Computed values

vdW-DF3-opt2 gives Cs3Cu8Sb4 (C2/m) a calculated energy band gap of 0.0 eV.
G0W0 with spin-orbit coupling predicts that Zr3TeO8 (P2_1/c, No. 14) has a calculated energy band gap of 4.6 eV.
HSE06 predicts that Sn3Mg2Se5S3 (P2_13, No. 198) has a calculated energy band gap of 1.4 eV.
r2SCAN gives MoTmO4Br (C2/m, No. 12) (remark: 4f levels left out) a calculated energy band gap of 1.8 eV.
an optimally tuned hybrid with spin-orbit coupling predicts that Sb3AsI12Br8Cl24 (P-1, No. 2) has a calculated energy band gap of 2.2 eV.
HSE06 predicts that Cu2K4Te2S (I-42m, No. 121) has a calculated energy band gap of 1.7 eV.
DD-RSH-CAM with spin-orbit coupling predicts that RhPtLiO4 (P2/m, No. 10) has a calculated energy band gap of 3.8 eV.
G0W0 with spin-orbit coupling predicts that Mo2Fr2O7 (P-1, No. 2) has a calculated energy band gap of 7.0 eV.